DFT results

ruthenium iridium oxide RuIrO4 (space group P-42_1m), (100)-oriented surface, 8.9 Å thin film | LDA | work function: 5.85 eV
titanium tantalum nitride TiTaN (space group Cmmm), (100)-oriented surface, 10.5 Å thin film | PBEsol | work function: 3.00 eV
tantalum vanadium carbide Ta2VC3 (space group Immm), (001)-oriented surface, 9.2 Å thin film | PBEsol | work function: 4.01 eV
ilmenite NiTiO3, (0001)-oriented surface, 13.6 Å thin film | PBEsol | work function: 6.70 eV
epsilon-Cu3Sn (space group Pmmn), (100) surface, 4.3 Å film | r2SCAN | work function: 4.60 eV
Pt2STe (space group R3m), sheet, 1 layer | optB88-vdW (remark: doubtful) | work function: 4.63 eV
C40 NbSi2 (space group P6_222), (0001)-oriented surface, 4.4 Å thin film | LDA | work function: 4.58 eV [lab value: NbSi2 (P6222): work function = 4.19 eV (298 K)]
niobium tungsten silicide NbW2Si6 (space group C2/m), (001)-oriented surface, 18.1 Å thin film | PBE | work function: 4.25 eV
B20 RuGe, (001)-oriented surface, 4.8 Å thin film | WC | work function: 4.78 eV
Co3NiSi4 (space group P21), (001) surface, 8.9 Å film | PBE | work function: 4.66 eV
hafnium sulfide HfS2, neutral hafnium vacancy defect in a sheet, periodic cell with 36 atoms | RPBE | work function: 6.49 eV
C54 TiSi2 (space group Fddd), (010)-oriented surface, 8.3 Å thin film | LDA | work function: 4.74 eV [lab value: TiSi2 (Fddd): work function = 3.95 eV]